First-principles data

* Ti2O9P2 (P-1, triclinic), vanadium at the Ti position, Wyckoff 2i, x = 0.14, y = 0.38, z = 0.31, growth conditions giving the defect its lowest formation energy: r2SCAN with HSE06 band edges midgap formation energy -0.34 eV